Calculated properties

Formula & Space group & Theory & Result \\
\hline
C$_{26}$H$_{18}$I$_{2}$N$_{2}$Pd & P$\bar{1}$ & r²SCAN+rVV10 & quadrupole coupling size (I) 956 MHz; highest NQR line (I) 286 MHz \\
ScFeCo$_{4}$ & F$\bar{4}$3m & r²SCAN & mean Bader basin volume (Sc) 9.9 Å³; mean Bader basin volume (Fe) 13.5 Å³; mean Bader basin volume (Co) 13.1 Å³ \\
Cs$_{2}$IBr$_{7}$ & I4/mmm & r²SCAN+rVV10 & energy above hull 50 meV/atom; cohesive energy 2.20 eV/atom; density 3.91 g/cm³; formation energy with spin-orbit coupling -0.857 eV/atom \\
NaFe$_{3}$Br$_{9}$ & Cc & r²SCAN+U+rVV10 & magnetic moment 0.0 μB/atom \\